Computed values

| formula | symmetry | case | functional | remark | result |
|---|---|---|---|---|---|
| CH3O on Ru(0001) with 3.1 Me-amd nm⁻² preadsorbed | - | 1.59 nm² cell, Me-amd: N,N'-dimethylacetamidinate | RPBE//rev-vdW-DF2 | the same calculation in rev-vdW-DF2 missed its lab check on clean surfaces | ΔE_f (vs. CH4(g), H2O(g), H2(g)) 2.58 eV |
| the gas-phase ligand exchange AlH(CH3CH(CH3)O)(CH3) + SiH4 → AlH2(CH3CH(CH3)O) + SiH3CH3 | - | - | ωB97X-D3(BJ) | - | ΔS_rxn at 298 K and 1 bar 9.5 J/(mol K); zero-point energy correction to the reaction enthalpy 2.6 kJ/mol |
| GaAs(110) (clean surface) | - | surface Ga atom (bonded to 3 As, and to N of the adsorbate; 0.4 Å below the adsorbate-free surface's top heavy atom) beside intact adsorbed N2H4, coverage = 0.74/nm2 | HSE06 ΔSCF on r²SCAN+rVV10 geometries | its lab check passed, but had no case like this; its calibration, in a metal, may not carry over | E_B(Ga 2p3/2) (adsorbate-free surface E_vac = 0, calibrated to one experimental line) 1121.88 eV |
| ruthenium monoaluminide | Pm-3m | indium diffusing by the vacancy mechanism, substitutional on the Ru site, paired with V_Ru | RPBE on r²SCAN geometries | the same calculation in r2SCAN missed its lab check; an upper bound | E_a for diffusion at constant c_v 2.03 eV |
| zircon-type hafnium orthosilicate | - | H_i–Si_Hf pair, charge 0, spin 1/2, about C1 symmetry, nucleus: O with 1 Si at 1.61 Å and 1 Hf at 2.05 Å, 2.47 Å from the atom with the most spin | r²SCAN on HSE06 geometries | this charge is never the stable one | ¹⁷O quadrupolar coupling constant C_Q -3.04 MHz; site spin magnetisation (Voronoi-cell integration) 0.041 electrons |
| clean CoSi2(111) with the surface stacking sequence Si/Co/Si | - | surface Co atom (bonded to 7 Si, and to I and Ti of the adsorbate; 0.4 Å below the adsorbate-free surface's top heavy atom; one of 2 alike) beside reacted TiI4 (split into I3Ti (on Co and Si) and I (on Co and Si)), coverage = 0.91/nm2 | RPBE ΔSCF on r²SCAN+rVV10 geometries | its lab check passed, but had no case like this; its calibration, in a metal, may not carry over; other products may be lower | Co 2p3/2 core-level binding energy relative to E_F (calibrated against one experimental peak) 778.48 eV |
| elemental silicon | - | F_i–C_Si pair, M_tot = 0 μ_B at q = +1, M_tot = 1 μ_B at q = 0 | DFT-r2SCAN | one charge is never the lowest (negative U); this method missed its lab check | (+1/0) thermodynamic transition level above the valence band edge 0.68 eV; (+1/0) thermodynamic transition level below the conduction band edge 0.09 eV |
| one Mg adatom at the A step of Os(0001), the step with a square microfacet | - | - | RPBE | the same calculation in r2SCAN+rVV10 missed its lab check on barriers | terrace hopping barrier, upper terrace 0.069 eV; migration barrier along the step bottom, by hopping 0.368 eV; activation energy for hopping down over the step edge, starting at the upper edge 0.100 eV; Schwoebel barrier for hopping over the step edge (descent saddle less terrace saddle) 0.161 eV |